- ordered Mg0.8Cd0.2Se (P3m1, trigonal): r2SCAN+rVV10, an upper bound energy gain from the polar distortion 55.6 meV/atom, ferroelectric switching barrier 57.6 meV/atom
- ordered Mg0.2Cd0.8Se (I-4, tetragonal): r2SCAN+rVV10, an upper bound energy gain from the polar distortion 0.0 meV/atom, ferroelectric switching barrier 0.0 meV/atom
- AlGaO3 (Pna21, orthorhombic): r2SCAN+rVV10, an upper bound energy gain from the polar distortion 89.3 meV/atom, ferroelectric switching barrier 193.2 meV/atom